Q: What does GGA-PBEsol give for a (110)-oriented surface of zincblende AlAs (6.0 Å slab)?
A: The theoretical E_g is 0.23 eV.
When bulk AlAs (F-43m) is measured, the band gap is 2.16 eV (298 K).

Q: What does GGA-PBEsol give for a (100)-oriented surface of ordered In0.4Al0.6P0.8As0.2 (#44) (6.0 Å slab)?
A: The average nearest-neighbor distance is 2.398 Å, the film thickness (nucleus to nucleus) is 4.581 Å and the shortest interatomic contact is 2.323 Å.

Q: What does GGA-PBE give for ordered Sn0.125Ge0.25Si0.625 (#160)?
A: The unit-cell parameter a is 4.022 Å and the c is 39.47 Å.

Task: estimate the revPBE+D3(BJ) result for a sheet of GeAsSe (Pnna) (1 layer).
Answer: theoretical smallest valence-to-conduction band gap at the same k-point 1.957 eV

Task: estimate the GGA-PBEsol result for Cd2Mg7ZnTe10 (Pm).
Answer: E_form -0.68 eV/atom

Q: What does revPBE give for a (001) film of CsI (about 12 Å thick, with Ag for the outermost Cs)?
A: The theoretical E_g is 0.96 eV.

Q: What does PBE+D3(BJ) give for a 2D sheet of Sr2CuO2I2 (#139) (1 layer thick)?
A: The average nearest-neighbor distance is 2.566 Å, the vertical height h between the lowest and highest atoms is 6.832 Å and the unit-cell parameter a is 4.030 Å.

Q: What does SevenNet-l3i5 (machine-learned potential) give for Pb2SeSO6 (#6)?
A: The highest Gamma-point phonon wavenumber of the calculated cell is 878.5 cm^-1 and the mixing energy relative to PbSO3 and PbSeO3 in the P21/m structure is 1.511 meV atom⁻¹.

Q: What does GGA-PBEsol give for a (010)-oriented surface of ordered In0.75Ga0.25N (#8) (6.9 Å slab)?
A: The average nearest-neighbor distance is 1.999 Å, the film thickness (nucleus to nucleus) is 5.625 Å and the shortest interatomic contact is 1.853 Å.

Task: estimate the GGA-PBEsol result for ordered Al0.6In0.2Ga0.2As (#6).
Answer: average distance d_avg from In to the 4 nearest atoms 2.598 Å and average distance d_avg from Al to the 4 nearest atoms 2.465 Å

Q: What does GGA-PBE give for the neutral O self-interstitial in rutile VO2 (supercell of 24 atoms)?
A: The mean density of states in a window of roughly ±0.4 eV centred on E_F is 0.470 states/eV per atom, the spin polarisation near the Fermi level is 84.66 %, the total spin moment per cell is 7.997 μB and the maximum local spin moment is 1.138 μB.

Task: estimate the GGA-PBE result for a neutral Ge vacancy (site 6 of 15) in SnGe15 (P3m1) (48-atom cell, Sn-rich) (remark: doubtful: it includes the strain energy of another functional's geometry).
Answer: formation enthalpy 1.88 eV

Q: What does PW91+U give for LaGd3Pt4Bi4 (#215)?
A: The magnetization M is 1.75 μ_B/atom.

Task: estimate the HSEsol result for a sheet of 1T-SnSe2 (P-3m1) (1 layer).
Answer: EA 5.17 eV
In the lab, SnSe2 (P-3m1) shows an electron affinity of 5.18 eV (n-type).

Q: What does revPBE+D3(BJ) give for an Al atom occupying a Zn lattice site in ordered Mg0.5Zn0.5SnO3 (#146) (1 out of 4) (remark: doubtful: it includes the strain energy of another functional's geometry)?
A: The energy of substitution is -2.37 eV.

Q: What does GGA-PBE give for a (100)-oriented surface of SrI2 (#62) (18.9 Å slab)?
A: The EA is 2.42 eV.

Task: estimate the vdW-DF-cx result for a (100)-oriented surface of Mg2Cu2SnSb (#31) (6.5 Å slab).
Answer: mean density of states in a window of roughly ±0.2 eV centred on E_F 0.495 states/eV per atom

Task: estimate the GGA-PBEsol result for the (100) surface of LiBeAs (P4/nmm) (11.2 Å film).
Answer: average nearest-neighbor distance 2.375 Å, film thickness (nucleus to nucleus) 9.438 Å and shortest interatomic contact 2.181 Å

Task: estimate the GGA-PBE result for a 2D sheet of NiGa2S4.
Answer: maximum local spin moment 1.294 μB

Q: What does GGA-PBEsol give for MnFeB2 (#31)?
A: The lowest ω_opt(Γ) (< 0 if imaginary) is 231.9 cm^-1.

Q: What does GGA-PBE give for a neutral Cu vacancy in CaCu2O3 (Pmmn) (24-atom cell) (remark: doubtful: the average over energy may be far from the value at the Fermi level itself, and can even change the other way)?
A: The mean density of states in a window of roughly ±0.4 eV centred on E_F is 0.304 states/eV per atom.

Q: What does r²SCAN give for the (11-20) surface of delafossite LaCuO2 (R-3m) (5.8 Å film)?
A: The EA is 1.38 eV.

Q: What does GGA-PBE give for a neutral As vacancy (site 1 of 3) in Al4As3Bi (#156) (32-atom host supercell, chemical potentials taken from the elemental phases) (remark: doubtful: it includes the strain energy of another functional's geometry)?
A: The formation enthalpy is 3.21 eV.

Q: What does GGA-PBE give for a (100)-oriented surface of GaPSe4 (#82) (12.0 Å slab)?
A: The EA is 4.52 eV.